Calculated properties

When intact adsorbed BMe3 on β-Si3N4 (0001) facet functionalized with NH2 at 6.0/nm² and NH at 6.0/nm² (coverage 0.67 per nm²) is calculated with r2SCAN on r2SCAN+rVV10 geometries, the vacuum level with the adsorbate relative to that of the adsorbate-free surface is 0.89 eV.
When a single Co adatom on one layer of pseudomorphic Ru on Ta(110) is calculated with transition-state theory on PBEsol (remark: not checked against measurements; it's partly embedded in the top layer; functionals disagree on its spin; the clean slab's structure differs between functionals; the added element's arrangement is assumed; the prefactor is assumed, and may be tenfold off), the k_hop per path along the easiest direction (T = 25 °C) is 870 s⁻¹, the k_hop per path along the easiest direction (T = 100 °C) is 100000 s⁻¹, the k_hop per path along the easiest direction (T = 250 °C) is 2.6e+07 s⁻¹ and the k_hop per path along the easiest direction (T = 400 °C) is 6.1e+08 s⁻¹.
When Mo3Ir [Pm-3n] is calculated with TASK (remark: not checked against measurements; the lattice has imaginary phonons at 295 K in one or more functionals), the ρ₀λ product (constant mean free path approximation) is 8.95 ×10⁻¹⁶ Ω m².
We ran r2SCAN+rVV10 on the reaction Ru(C5H5)* + H2 → RuH(C5H5)* + H* (with that H on an atom that held the fragment) on amorphous SiO2 with 4.1 OH per nm², carrying the product of O-H* + RuCp2 → O-Ru(C5H5)* + CpH (1.45 nm² cell) (remark: one patch of a glass that a learned potential made; the precursor's own reaction is doubtful; the slab has a lower form) and found that its bond distance of the new H-O bond in the final state is 1.04 Å and its bond distance of the new Ru-H bond in the final state is 1.69 Å.
When CHNH* decomposition to CNH* + H* on the Si termination of C49-TiSi2(021) in the a < c < b cell setting is calculated with optB88-vdW//rev-vdW-DF2 (remark: the same calculation in rev-vdW-DF2 missed its lab check), the activation energy from the adsorbed reactant is 0.74 eV.
When AlClI2* dissociation to AlI2* + Cl* on the RhAl(110) surface exposing both Al and Rh is calculated with harmonic transition-state theory on optB88-vdW//rev-vdW-DF2 (remark: the same calculation in rev-vdW-DF2 missed its lab check on barriers; the saddle has no imaginary mode on a rigid slab), the log10 of the reaction probability per incident gas molecule at 300 °C is 0.0.
We ran r2SCAN+rVV10//rev-vdW-DF2 on the reaction CHNH* → CH* + NH* on Al/Co-terminated CoAl(110) (remark: the same calculation in rev-vdW-DF2 missed its lab check; the slab's lower magnetic state isn't used) and found that its activation energy from the adsorbed reactant is 0.92 eV.
When Ca-Zr codoped zincblende AlN with 12.5% and 12.5% of the cations replaced, respectively (stress-free, one quasi-random Al36Ca6Zr6N48 cell) is calculated with r2SCAN+rVV10, the volume per cation is 23.50 Å³.